First-principles data

[PET-MAD-S 1.6 (machine-learned potential)] Sc8Te3Se5 in Imm2: polycrystalline transverse sound velocity = 2.754 km/s, Debye characteristic temperature from elastic data = 324.7 K
[MACE-MPA-0 (machine-learned potential)] rhombohedral Fe2 Mn1 Ni3 Pd3 in R32: polycrystalline transverse sound velocity = 2.563 km/s, Debye characteristic temperature from elastic data = 360.6 K
[PET-MAD-S 1.6 (machine-learned potential)] Al5NP4 in Imm2: polycrystalline transverse sound velocity = 4.834 km/s, Debye characteristic temperature from elastic data = 608.2 K
[SevenNet-l3i5 (machine-learned potential)] tetragonal Ag1 Li1 Ni4 Zr4 in P4/m: polycrystalline transverse sound velocity = 2.219 km/s, Debye characteristic temperature from elastic data = 291.6 K
[r2SCAN] In2CrAlO6 in R3: polycrystalline transverse sound velocity = 3.980 km/s, Debye characteristic temperature from elastic data = 601.5 K
[PBEsol] tetragonal Co8 Fe1 in I4/mmm: polycrystalline transverse sound velocity = 3.437 km/s, Debye characteristic temperature from elastic data = 521.7 K
[PBEsol] orthorhombic Li1 P1 Sr1 in Pnma: polycrystalline transverse sound velocity = 3.104 km/s, Debye characteristic temperature from elastic data = 370.4 K
[PBEsol] Cs3RbAu4O4 in Imm2: polycrystalline transverse sound velocity = 1.195 km/s, Debye characteristic temperature from elastic data = 135.5 K